r²SCAN run on ScAg5As (P4/mmm, tetragonal), -1% isotropic strain within the (001) plane finished: DOS within ~0.2 eV of EF = 0.521 states/eV per atom, strain energy = 0.804 meV per atom, average in-plane stress (tensile positive) = -0.702 GPa
TM run on MnPd3Co3Pt (P4mm, tetragonal) finished: DOS within ~0.2 eV of EF = 0.830 states/eV per atom, degree of spin polarisation around EF = -52.17 %, largest on-site spin moment = 3.587 Bohr magnetons
PBEsol+SOC run on fluorite-type americium dioxide (remark: doubtful) finished: DOS within ~0.2 eV of EF = 1.065 states/eV per atom
DFT-LDA run on RhLi7 (Fm-3m) finished: DOS within ~0.2 eV of EF = 0.405 states/eV per atom
r²SCAN run on Y2Pt3PdCd2 (P3m1, trigonal) finished: DOS within ~0.2 eV of EF = 0.376 states/eV per atom, GH = 39.44 GPa, polycrystalline Young's modulus (Hill) = 106.9 GPa, single-crystal elastic constant C11 = 182.8 GPa, single-crystal elastic constant C12 = 106.7 GPa, single-crystal elastic constant C13 = 87.95 GPa
r2SCAN+D3(BJ) run on lithium disulfide (F-43m, cubic) finished: DOS within ~0.2 eV of EF = 1.447 states/eV per atom, average band velocity magnitude at EF = 2.782 10⁵ m/s, total-energy difference E − E_P63/mmc = 731.5 meV per atom
r²SCAN run on molybdenum monocarbide (P63/mmc, hexagonal) finished: DOS within ~0.2 eV of EF = 0.322 states/eV per atom, average band velocity magnitude at EF = 3.704 10⁵ m/s, GH = 93.22 GPa, polycrystalline Young's modulus (Hill) = 252.3 GPa, E − E(WC-type) = 165.0 meV per atom, Poisson's ratio (Hill) = 0.353; vs experiment: MoC (hexagonal): Poisson's ratio = 0.204
GGA-PBEsol run on FeCo4Ni2 (R3m, rhombohedral), -1% isotropic strain within the (0001) plane finished: DOS within ~0.2 eV of EF = 1.116 states/eV per atom, degree of spin polarisation around EF = -55.76 %, largest on-site spin moment = 2.131 Bohr magnetons, strain energy = 3.319 meV per atom, average in-plane stress (tensile positive) = -5.066 GPa